Computed values

Fe2CoNi (I4/mmm)
functional: WC
orbital contribution to the magnetic moment of the most magnetic element: 0.062 Bohr magnetons

NbRh2Fe (P4/mmm)
functional: DFT-PBEsol
orbital contribution to the magnetic moment of the most magnetic element: 0.066 Bohr magnetons

HfMnCoPt (Pmmm)
functional: DFT-r2SCAN
remark: doubtful: it relaxed to a cell whose proportions differ from the given one's by over 8%
orbital contribution to the magnetic moment of the most magnetic element: 0.021 Bohr magnetons
ν_VRH: 0.303
longitudinal wave velocity of the polycrystalline aggregate: 4.444 km s⁻¹
transverse sound velocity vt of the polycrystalline aggregate: 2.364 km s⁻¹
θD^el: 315.6 K

TiTaFeCo (F4̄3m), -1% equibiaxial strain in (001)
functional: DFT-PBEsol
orbital contribution to the magnetic moment of the most magnetic element: 0.055 Bohr magnetons
E_strain: 2.974 meV atom⁻¹
mean biaxial stress (tension positive): -3.204 GPa

Ni₇Ge (P6̄m2)
functional: DFT-r2SCAN
remark: doubtful
orbital contribution to the magnetic moment of the most magnetic element: 0.040 Bohr magnetons

Mn2CoZnC (P4/mmm)
functional: DFT-PBEsol
remark: doubtful
orbital contribution to the magnetic moment of the most magnetic element: 0.067 Bohr magnetons

Fe₂ZnSi (P4/mmm), +3% uniaxial deformation along [001]
functional: DFT (LDA)
orbital contribution to the magnetic moment of the most magnetic element: 0.039 Bohr magnetons

MoMnFeZn (F4̄3m)
functional: DFT-PBEsol
orbital contribution to the magnetic moment of the most magnetic element: 0.021 Bohr magnetons

MnRhNiIn (Pmmm)
functional: DFT-r2SCAN
orbital contribution to the magnetic moment of the most magnetic element: 0.008 Bohr magnetons
ν_VRH: 0.330
longitudinal wave velocity of the polycrystalline aggregate: 5.027 km s⁻¹
transverse sound velocity vt of the polycrystalline aggregate: 2.534 km s⁻¹
θD^el: 345.8 K

TaRuCoGa (F-43m), +1% biaxial strain in the (111) plane
functional: DFT-PBEsol
orbital contribution to the magnetic moment of the most magnetic element: 0.038 Bohr magnetons
E_strain: 3.340 meV atom⁻¹
mean biaxial stress (tension positive): 4.087 GPa

MnTiF6 (Fm-3m), -1.5% biaxial strain in the (111) plane
functional: DFT-PBEsol
remark: doubtful: the differences between the cells may be largely numerical noise or rounding
orbital contribution to the magnetic moment of the most magnetic element: -0.001 Bohr magnetons

NbCoNiAl (F4̄3m), -1% equibiaxial strain in (001)
functional: DFT-PBEsol
orbital contribution to the magnetic moment of the most magnetic element: 0.023 Bohr magnetons
E_strain: 1.016 meV atom⁻¹
mean biaxial stress (tension positive): -1.126 GPa

MnFe₃In₄ (P4/mmm)
functional: DFT (LDA)
remark: doubtful: it relaxed to a cell whose proportions differ from the given one's by over 8%
orbital contribution to the magnetic moment of the most magnetic element: 0.039 Bohr magnetons
ν_VRH: 0.328
longitudinal wave velocity of the polycrystalline aggregate: 3.989 km s⁻¹
transverse sound velocity vt of the polycrystalline aggregate: 2.017 km s⁻¹
θD^el: 275.2 K

V₅MnFe₄ (P4/mmm)
functional: rVV10
orbital contribution to the magnetic moment of the most magnetic element: 0.019 Bohr magnetons
ν_VRH: 0.342
longitudinal wave velocity of the polycrystalline aggregate: 6.571 km s⁻¹
transverse sound velocity vt of the polycrystalline aggregate: 3.223 km s⁻¹
θD^el: 470.1 K

TaFeIrNi (Pmmm)
functional: DFT (LDA)
orbital contribution to the magnetic moment of the most magnetic element: 0.080 Bohr magnetons
ν_VRH: 0.275
longitudinal wave velocity of the polycrystalline aggregate: 5.417 km s⁻¹
transverse sound velocity vt of the polycrystalline aggregate: 3.019 km s⁻¹
θD^el: 429.7 K

SrMnP (P4/nmm), pressurized to 3 GPa
functional: DFT-r2SCAN
remark: doubtful
orbital contribution to the magnetic moment of the most magnetic element: 0.021 Bohr magnetons